Within HSE06 at r2SCAN's lattice, the N-Si pair (N_O–Si_Hf) in ordered Hf0.5Zr0.5O2 in Pc, No. 7 (polar orthorhombic phase, alternating Hf and Zr (001) planes, -1 charge state, 4-fold coordinated O site, C1 symmetry) is found to have an interatomic distance d_Si–O from the defect Si, averaged over 2 adjacent O atoms of 1.639 Å and a length of the defect's N-Si bond of 1.675 Å.
Within HSE06 at r2SCAN's lattice, the Si-vacancy pair (Si_Hf–Vac_O) in ferroelectric orthorhombic HfO2 (charge state 0, 3-fold coordinated O site, C1 symmetry) is found to have an interatomic distance d_Si–O from the defect Si, averaged over 2 adjacent O atoms of 1.751 Å.
Within RPBE at r2SCAN's lattice, the Si-vacancy pair (Si_Zr–Vac_O) in monoclinic ZrO2 in P2_1/c, No. 14 (charge state -1, 3-fold coordinated O site, C1 symmetry) is found to have an interatomic distance d_Si–O from the defect Si, averaged over 2 adjacent O atoms of 1.726 Å.